DFT results

NbCl₅(g) + 13/8 Si₂H₆(g) → NbSi₂(s) + 5/4 SiCl₄(g) + 39/8 H₂(g) by rev-vdW-DF2 (remark: this method missed its lab check, putting depositions too far uphill) => electronic reaction energy -2.63 eV, reaction free energy with each gas at 1 bar (200 °C) -4.28 eV, reaction free energy with each gas at 1 bar (300 °C) -4.59 eV, reaction free energy with each gas at 1 bar (400 °C) -4.90 eV
the reaction [RuCl2(CO)3]2(g) + 5/2 Si2H6(g) → Ru2Si3(s) + 2 SiCl2(g) + 6 CO(g) + 15/2 H2(g) by r2SCAN+rVV10//rev-vdW-DF2 (remark: this method missed its lab check, putting depositions too far uphill) => electronic reaction energy 3.14 eV, reaction free energy with each gas at 1 bar (200 °C) -5.01 eV, reaction free energy with each gas at 1 bar (300 °C) -6.54 eV, reaction free energy with each gas at 1 bar (400 °C) -8.06 eV
reaction Ti(C6H6)2(g) + 3 Al(CH3)3(g) → Al3Ti(s) + 7/2 C6H6(g) + 9 H2(g) by optB88-vdW//rev-vdW-DF2 (remark: this method missed its lab check, putting depositions too far uphill) => electronic reaction energy 2.38 eV, reaction free energy with each gas at 1 bar (200 °C) -2.47 eV, reaction free energy with each gas at 1 bar (300 °C) -3.21 eV, reaction free energy with each gas at 1 bar (400 °C) -3.97 eV
reaction Ru(C6H6)(chd)(g) + 16 Al(CH3)2Cl(g) → RuAl2(s) + 6 AlH(CH3)2(g) + 8 Al(CH3)Cl2(g) + 2 C6H6(g) + C2H2(g) + 10 CH3(g), chd: 1,3-cyclohexadiene by optB88-vdW//rev-vdW-DF2 (remark: this method missed its lab check, putting depositions too far uphill) => electronic reaction energy 21.84 eV, reaction free energy with each gas at 1 bar (200 °C) 13.92 eV, reaction free energy with each gas at 1 bar (300 °C) 12.62 eV, reaction free energy with each gas at 1 bar (400 °C) 11.31 eV
reaction 12 CoSi2(s) + Co(Me-amd)2(g) → Si3N4(s) + 13 CoSi(s) + 8 SiC(s) + 9 H2(g), Me-amd: N,N'-dimethylacetamidinate by optB88-vdW//rev-vdW-DF2 (remark: this method missed its lab check, putting depositions too far uphill) => electronic reaction energy -11.50 eV, reaction free energy with each gas at 1 bar (200 °C) -16.44 eV, reaction free energy with each gas at 1 bar (300 °C) -17.07 eV, reaction free energy with each gas at 1 bar (400 °C) -17.71 eV
reaction Mo(PhMe)2(g) + 3 NH3(g) → Mo(s) + 11/2 C2H4(g) + 3 HCN(g) by optB88-vdW//rev-vdW-DF2 (remark: this method missed its lab check, putting depositions too far uphill) => electronic reaction energy 6.98 eV, reaction free energy with each gas at 1 bar (200 °C) 2.55 eV, reaction free energy with each gas at 1 bar (300 °C) 1.73 eV, reaction free energy with each gas at 1 bar (400 °C) 0.93 eV
process that consumes W(C₆H₆)₂(g), 2 SiCl₄(g) and 4 H₂(g) to deposit WSi₂(s) and evolve 2 C₆H₆(g) and 8 HCl(g) by RPBE//rev-vdW-DF2 (remark: this method missed its lab check, putting depositions too far uphill) => electronic reaction energy 1.67 eV, reaction free energy with each gas at 1 bar (200 °C) -0.62 eV, reaction free energy with each gas at 1 bar (300 °C) -1.10 eV, reaction free energy with each gas at 1 bar (400 °C) -1.58 eV
the reaction Mo(s) + MoO2Br2(g) → MoBr2(s) + MoO2(s) by optB88-vdW//rev-vdW-DF2 (remark: this method missed its lab check, putting depositions too far uphill) => electronic reaction energy -2.78 eV, reaction free energy with each gas at 1 bar (200 °C) -1.59 eV, reaction free energy with each gas at 1 bar (300 °C) -1.35 eV, reaction free energy with each gas at 1 bar (400 °C) -1.12 eV
the reaction TaF5(g) + 5 AlI3(g) → Ta(s) + 5 AlFI2(g) + 5/2 I2(g) by rev-vdW-DF2 (remark: this method missed its lab check, putting depositions too far uphill) => electronic reaction energy 3.75 eV, reaction free energy with each gas at 1 bar (200 °C) 2.62 eV, reaction free energy with each gas at 1 bar (300 °C) 2.40 eV, reaction free energy with each gas at 1 bar (400 °C) 2.17 eV
reaction Ir(C2H4)2Cp(g) + 5/2 CH3CH(CH3)OH(g) → Ir(s) + 5/2 CH3C(CH3)O(g) + 9/2 C2H4(g) by RPBE//rev-vdW-DF2 (remark: this method missed its lab check, putting depositions too far uphill) => electronic reaction energy 0.70 eV, reaction free energy with each gas at 1 bar (200 °C) -2.62 eV, reaction free energy with each gas at 1 bar (300 °C) -3.23 eV, reaction free energy with each gas at 1 bar (400 °C) -3.84 eV
deposition of NiSi₂(s) from Ni(CO)₄(g) and 2 SiH₃CH₃(g), releasing 4 CO(g), 2 H₂(g) and 2 CH₄(g) by optB88-vdW//rev-vdW-DF2 (remark: this method missed its lab check, putting depositions too far uphill) => electronic reaction energy 1.16 eV, reaction free energy with each gas at 1 bar (200 °C) -1.85 eV, reaction free energy with each gas at 1 bar (300 °C) -2.43 eV, reaction free energy with each gas at 1 bar (400 °C) -3.02 eV
reaction 3/2 [RhCl(CO)2]2(g) + 11 SiH3Cl(g) → Rh3Si4(s) + 7 SiCl2(g) + 6 CO(g) + 33/2 H2(g) by rev-vdW-DF2 (remark: this method missed its lab check, putting depositions too far uphill) => electronic reaction energy 6.06 eV, reaction free energy with each gas at 1 bar (200 °C) -5.26 eV, reaction free energy with each gas at 1 bar (300 °C) -7.35 eV, reaction free energy with each gas at 1 bar (400 °C) -9.46 eV
reaction 27/4 CoSi2(s) + Co(CO)3(NO)(g) → 1/4 Si3N4(s) + 31/4 CoSi(s) + 2 SiO2(s) + 3 SiC(s) by RPBE//rev-vdW-DF2 (remark: this method missed its lab check, putting depositions too far uphill) => electronic reaction energy -12.98 eV, reaction free energy with each gas at 1 bar (200 °C) -11.04 eV, reaction free energy with each gas at 1 bar (300 °C) -10.65 eV, reaction free energy with each gas at 1 bar (400 °C) -10.26 eV
reaction Ru(dmbd)(CO)3(g) + 6 (CH3)2NNH2(g) → Ru(s) + 6 CH3NCH2(g) + 6 HCN(g) + 3 CO(g) + 11 H2(g), dmbd: 2,3-dimethylbutadiene by r2SCAN+rVV10//rev-vdW-DF2 (remark: this method missed its lab check, putting depositions too far uphill) => electronic reaction energy 16.51 eV, reaction free energy with each gas at 1 bar (200 °C) 0.20 eV, reaction free energy with each gas at 1 bar (300 °C) -2.51 eV, reaction free energy with each gas at 1 bar (400 °C) -5.25 eV
reaction Co(Me-amd)2(g) + SiH3CH3(g) → CoSi(s) + HMe-amd(g) + CH3NCNCH3(g) + C2H4(g) + 2 H2(g), HMe-amd: N,N'-dimethylacetamidine, Me-amd: N,N'-dimethylacetamidinate by rev-vdW-DF2 (remark: this method missed its lab check, putting depositions too far uphill) => electronic reaction energy -0.06 eV, reaction free energy with each gas at 1 bar (200 °C) -2.04 eV, reaction free energy with each gas at 1 bar (300 °C) -2.40 eV, reaction free energy with each gas at 1 bar (400 °C) -2.77 eV
the reaction 3 Ir(C2H4)2Cp(g) + 10 SiH3Cl(g) → Ir3Si5(s) + 3 CpH(g) + 5 SiCl2(g) + 6 C2H4(g) + 27/2 H2(g) by rev-vdW-DF2 (remark: this method missed its lab check, putting depositions too far uphill) => electronic reaction energy 0.51 eV, reaction free energy with each gas at 1 bar (200 °C) -9.27 eV, reaction free energy with each gas at 1 bar (300 °C) -11.13 eV, reaction free energy with each gas at 1 bar (400 °C) -12.99 eV
the reaction Ir(Me-amd)(CO)2(g) + SiH3CH3(g) → IrSi(s) + 3/2 CH3CHNCH3(g) + 1/2 CH2NH(g) + 2 CO(g) + 3/2 H2(g), Me-amd: N,N'-dimethylacetamidinate by optB88-vdW//rev-vdW-DF2 (remark: this method missed its lab check, putting depositions too far uphill) => electronic reaction energy 1.17 eV, reaction free energy with each gas at 1 bar (200 °C) -1.25 eV, reaction free energy with each gas at 1 bar (300 °C) -1.70 eV, reaction free energy with each gas at 1 bar (400 °C) -2.14 eV
reaction TaBr5(g) + 13/4 SiHCl3(g) + 13/4 H2(g) → TaSi2(s) + 5/4 SiBr4(g) + 39/4 HCl(g) by optB88-vdW//rev-vdW-DF2 (remark: this method missed its lab check, putting depositions too far uphill) => electronic reaction energy 7.15 eV, reaction free energy with each gas at 1 bar (200 °C) 4.89 eV, reaction free energy with each gas at 1 bar (300 °C) 4.43 eV, reaction free energy with each gas at 1 bar (400 °C) 3.97 eV
reaction Ni(iPr-dad)2(g) + 6 Al(CH3)2Cl(g) → NiAl3(s) + 3 Al(CH3)Cl2(g) + 6 CH3CCH(g) + 3/2 C2H2(g) + 4 HCN(g) + 14 H2(g), iPr-dad: 1,4-diisopropyl-1,4-diazabutadiene by optB88-vdW//rev-vdW-DF2 (remark: this method missed its lab check, putting depositions too far uphill) => electronic reaction energy 25.60 eV, reaction free energy with each gas at 1 bar (200 °C) 8.36 eV, reaction free energy with each gas at 1 bar (300 °C) 5.48 eV, reaction free energy with each gas at 1 bar (400 °C) 2.57 eV
reaction Sc(Me-amd)3(g) + 3/2 [AlI3]2(g) + 3 H2(g) → Al3Sc(s) + 3 CH3CHNCH3(g) + 3 HCN(g) + 9 HI(g), Me-amd: N,N'-dimethylacetamidinate by r2SCAN+rVV10//rev-vdW-DF2 (remark: this method missed its lab check, putting depositions too far uphill) => electronic reaction energy 19.12 eV, reaction free energy with each gas at 1 bar (200 °C) 11.37 eV, reaction free energy with each gas at 1 bar (300 °C) 9.98 eV, reaction free energy with each gas at 1 bar (400 °C) 8.59 eV
reaction Rh(acac)(CO)2(g) + 3/2 N2H4(g) → Rh(s) + 3 HCN(g) + 4 CO(g) + 5 H2(g), acac: acetylacetonate by r2SCAN+rVV10//rev-vdW-DF2 (remark: this method missed its lab check, putting depositions too far uphill) => electronic reaction energy 8.99 eV, reaction free energy with each gas at 1 bar (200 °C) 1.11 eV, reaction free energy with each gas at 1 bar (300 °C) -0.22 eV, reaction free energy with each gas at 1 bar (400 °C) -1.55 eV
process that consumes MoO₂Cl₂(g), 2 Si₂Cl₆(g) and 5 H₂(g) to deposit MoSi₂(s) and evolve 2 SiCl₃OH(g) and 8 HCl(g) by RPBE//rev-vdW-DF2 (remark: this method missed its lab check, putting depositions too far uphill) => electronic reaction energy 1.71 eV, reaction free energy with each gas at 1 bar (200 °C) 0.34 eV, reaction free energy with each gas at 1 bar (300 °C) 0.02 eV, reaction free energy with each gas at 1 bar (400 °C) -0.30 eV
the reaction Ni(iPr-dad)2(g) + 2 SiH2Cl2(g) → NiSi(s) + SiCl2(g) + 2 CH3CN(g) + 5 C2H2(g) + 2 HCN(g) + 8 H2(g) + 2 HCl(g), iPr-dad: 1,4-diisopropyl-1,4-diazabutadiene by r2SCAN+rVV10//rev-vdW-DF2 (remark: this method missed its lab check, putting depositions too far uphill) => electronic reaction energy 23.77 eV, reaction free energy with each gas at 1 bar (200 °C) 9.29 eV, reaction free energy with each gas at 1 bar (300 °C) 6.78 eV, reaction free energy with each gas at 1 bar (400 °C) 4.25 eV
reaction 34 TiAl(s) + Ti(C6H6)2(g) → 17 TiAl2(s) + 6 TiH2(s) + 12 TiC(s) by RPBE//rev-vdW-DF2 (remark: this method missed its lab check, putting depositions too far uphill) => electronic reaction energy -19.79 eV, reaction free energy with each gas at 1 bar (200 °C) -18.62 eV, reaction free energy with each gas at 1 bar (300 °C) -18.14 eV, reaction free energy with each gas at 1 bar (400 °C) -17.68 eV
reaction Mo3Si(s) + MoO2Cl2(g) → MoCl2(s) + SiO2(s) + 3 Mo(s) by RPBE//rev-vdW-DF2 (remark: this method missed its lab check, putting depositions too far uphill) => electronic reaction energy -2.01 eV, reaction free energy with each gas at 1 bar (200 °C) -0.79 eV, reaction free energy with each gas at 1 bar (300 °C) -0.56 eV, reaction free energy with each gas at 1 bar (400 °C) -0.33 eV
reaction 21 CuAl2(s) + Cu(hfac)2(g) → 4/3 Al2O3(s) + 10/3 Al4C3(s) + 4 AlF3(s) + 22 CuAl(s) + H2(g), hfac: hexafluoroacetylacetonate by rev-vdW-DF2 (remark: this method missed its lab check, putting depositions too far uphill) => electronic reaction energy -52.07 eV, reaction free energy with each gas at 1 bar (200 °C) -50.04 eV, reaction free energy with each gas at 1 bar (300 °C) -49.50 eV, reaction free energy with each gas at 1 bar (400 °C) -48.96 eV
the reaction 2 Co(Me-amd)2(g) + SiH2Cl2(g) → Co2Si(s) + 2 HMe-amd(g) + 2 CH3NCNCH3(g) + C2H4(g) + 2 HCl(g), HMe-amd: N,N'-dimethylacetamidine, Me-amd: N,N'-dimethylacetamidinate by RPBE//rev-vdW-DF2 (remark: this method missed its lab check, putting depositions too far uphill) => electronic reaction energy 0.22 eV, reaction free energy with each gas at 1 bar (200 °C) -2.56 eV, reaction free energy with each gas at 1 bar (300 °C) -3.10 eV, reaction free energy with each gas at 1 bar (400 °C) -3.64 eV
reaction Co(acac)2(g) + 2 Al(CH3)2Cl(g) → CoAl(s) + 1/2 AlCl3(g) + 1/2 AlCl(g) + 7/2 C2H4(g) + 4 CO(g) + 3 CH4(g), acac: acetylacetonate by RPBE//rev-vdW-DF2 (remark: this method missed its lab check, putting depositions too far uphill) => electronic reaction energy 3.42 eV, reaction free energy with each gas at 1 bar (200 °C) -2.79 eV, reaction free energy with each gas at 1 bar (300 °C) -3.96 eV, reaction free energy with each gas at 1 bar (400 °C) -5.11 eV
reaction 11/2 AlH3(N(CH3)3)(g) + TaF5(g) → Al3Ta(s) + 5/2 AlHF2(g) + 11/2 N(CH3)3(g) + 7 H2(g) by optB88-vdW//rev-vdW-DF2 (remark: this method missed its lab check, putting depositions too far uphill) => electronic reaction energy -0.55 eV, reaction free energy with each gas at 1 bar (200 °C) -5.96 eV, reaction free energy with each gas at 1 bar (300 °C) -7.00 eV, reaction free energy with each gas at 1 bar (400 °C) -8.05 eV
reaction 3 Mo(C6H6)2(g) + 1/2 Si2H6(g) → Mo3Si(s) + 6 C6H6(g) + 3/2 H2(g) by optB88-vdW//rev-vdW-DF2 (remark: this method missed its lab check, putting depositions too far uphill) => electronic reaction energy -6.05 eV, reaction free energy with each gas at 1 bar (200 °C) -8.84 eV, reaction free energy with each gas at 1 bar (300 °C) -9.42 eV, reaction free energy with each gas at 1 bar (400 °C) -9.99 eV
the reaction Al(C2H5)3(g) → 1/4 Al4C3(s) + 3/2 C(s) + 15/4 CH4(g) by RPBE//rev-vdW-DF2 (remark: this method missed its lab check, putting depositions too far uphill) => electronic reaction energy -2.22 eV, reaction free energy with each gas at 1 bar (200 °C) -3.72 eV, reaction free energy with each gas at 1 bar (300 °C) -3.99 eV, reaction free energy with each gas at 1 bar (400 °C) -4.25 eV
reaction Mo(s) + O2(g) → MoO2(s) by r2SCAN+rVV10//rev-vdW-DF2 (remark: not checked against measurements) => electronic reaction energy -6.48 eV, reaction free energy with each gas at 1 bar (200 °C) -5.53 eV, reaction free energy with each gas at 1 bar (300 °C) -5.34 eV, reaction free energy with each gas at 1 bar (400 °C) -5.15 eV